Within r2SCAN meta-GGA, C substituting for Ge in GeSi5 (space group Amm2) (1 in 12) is found to have a cell length a of 6.343 angstrom, a lattice parameter b of 3.837 angstrom, a cell length c of 19.90 angstrom, an average of the 4 shortest interatomic distances from the doping site of 2.030 angstrom and a lattice volume change on a per-atom basis of -1.750 %.
Within r2SCAN meta-GGA, Zn₇MgO₈ (space group I4̄2m) is found to have a cell length a of 4.553 angstrom and a cell length c of 18.21 angstrom.